Calculated properties

Formula  Case  Theory  Remark  Result
diamond (carbon)  Bi substitutional (Bi_C)  HSE06  spin-orbit coupling matters here, and is left out; not converged with the cell's size; a charge may not be stable; the host's gap may be too narrow; this method missed its lab check  acceptor level (-1/0) above Ev 5.29 eV; acceptor level (-1/0) below Ec 0.01 eV
hexagonal cadmium selenide  Cu interstitial (Cu_i)  DD-RSH-CAM + a hydrogenic model with r2SCAN's band mass  a lower state may be missing; spin-orbit coupling matters here, and is left out; less sure for a partly filled d or f shell; this method missed its lab check  donor level (0/+1) above Ev 2.09 eV; donor level (0/+1) below Ec 0.02 eV